{"formula": "stibnite (Sb2S3)", "case": "W substituting for Sb (WSb), Wyckoff 4c, CN = 5 (S), d_avg = 2.70 Å", "xc": "DD-RSH-CAM", "remark": "spin-orbit coupling matters here, and is left out; less sure for a partly filled d or f shell; the carriers may be the host's own", "(0/2-) CTL above the VBM [eV]": 1.49, "(0/2-) CTL below the CBM [eV]": 0.32}
{"formula": "Cl replacing Ti at the N-terminated wurtzite AlN(000-1)/C54 TiSi2(001) coincidence interface", "case": "substituting on the most open Ti site, one solute atom per 0.79 nm², matched at 4:9 surface cells, rotated by 0.1°, AlN strained by 2.5% and 1.9%, with a the shortest axis and c the longest", "xc": "r2SCAN", "remark": "not checked against measurements; an idealized interface, with no sites tried inside the AlN; the solute relaxes over 1 Å off that site", "impurity segregation energy with respect to a substitutional lattice site in bulk TiSi2 (negative if bound) [eV]": -2.67}
{"formula": "Ge(100)-2×1 surface saturated with H–Ge–Ge–OH dimers, all oriented the same way within a row", "case": "B atom (in BCl2; bonded to 2 Cl, and to O of the surface) of reacted BCl3 (split into BCl2HO (with OH from the slab, with no bond to the surface) and Cl (on Ge)), at a coverage of 0.78/nm²", "xc": "r2SCAN on r2SCAN+rVV10 geometries", "remark": "other products may be lower; less sure, as electrons probably drifted into a level that the hole pulls down", "Bader charge of B with the core hole (hole charge included) [e]": 1.19, "Bader electron gain ΔN of the adsorbate in response to core ionization (overestimates the transferred charge)": 0.52}
{"formula": "the second intermediate in the aqueous cleavage of the Ge-O bond of Ge(OH)3-OGe(OH)3 (a cluster model of GeO2) by water", "case": "2 further explicit waters, in pure water, associative path; at this point: adduct", "xc": "ωB97M-V/SMD//B3LYP-D4", "Wiberg bond order (WBO) of the germanium–oxygen bond to the leaving group": 0.55, "intrinsic atomic orbital partial charge on the central germanium atom [e]": 1.72, "leaving-oxygen IAO charge [e]": -0.96}
{"formula": "CuAu-I ordered InGaAs2", "sg": "P-4m2", "case": "H–C complex (H(i)–C(As)), In and Ga in alternate (001) planes (the real alloy is mostly random), charge 0, Cs symmetry, local vibrational mode: the 3rd highest of 6, a bend or wag of H across its bond to C", "xc": "r2SCAN", "remark": "the structure may be metastable in r2SCAN", "kinetic energy distribution (KED) fraction for the H atom in the defect": 0.83, "kinetic energy distribution (KED) fraction for the C atom in the defect": 0.17, "angle of the mode eigenvector to the crystallographic c axis at the defect's hydrogen atom [deg]": 90}
{"formula": "Ir(C2H4)2Cp adsorbed on Ir(211) precovered with 7.7 NH per nm²", "case": "lateral cell area: 1.82 nm²", "xc": "r2SCAN+rVV10//rev-vdW-DF2", "remark": "the same calculation in rev-vdW-DF2 missed its lab check on clean surfaces", "formation energy (against Ir(C2H4)2Cp(g)) [eV]": -1.78, "adsorption energy relative to that on the clean surface (positive = destabilized) [eV]": 3.85}
{"formula": "the reaction RhCl(PF3)2* + Al(CH3)2* → Al(CH3)2Cl* + Rh(PF3)2* on Rh(100)", "xc": "harmonic transition-state theory on r2SCAN+rVV10//rev-vdW-DF2", "remark": "the same calculation in rev-vdW-DF2 missed its lab check on barriers; a bond is so stretched that an adsorbate may be little more than its pieces", "log10 of the forward rate constant in site⁻¹ s⁻¹ at 200 °C and unit coverages": 7.8, "log10 of the forward rate constant in site⁻¹ s⁻¹ at 300 °C and unit coverages": 8.6, "log10 of the forward rate constant in site⁻¹ s⁻¹ at 400 °C and unit coverages": 9.1}
{"formula": "oxidation of the Ge–Si bond in the SiGe cluster model GeH2(OH)-SiH3 by H2SO5 in aqueous solution", "case": "3 extra explicit H2O, preassociated etchant at 1 mol/L, multistep oxidation", "xc": "ωB97M-V/SMD//B3LYP-D4", "remark": "this method missed its lab check", "complexation free energy at 25 °C (reactant complex minus separated reactants) [kJ/mol]": 9.9, "free energy ΔG_int at 25 °C of the reaction intermediate prior to bond scission relative to the free reactants [kJ/mol]": 74.2, "Gibbs energy of the second transition state relative to the separated reactants (Ge-O forms, Ge-Si breaks, O-O breaks and H transfer, 25 °C) [kJ/mol]": 82.9, "free energy of the product complex with respect to the isolated reactants at 25 °C [kJ/mol]": -448.1}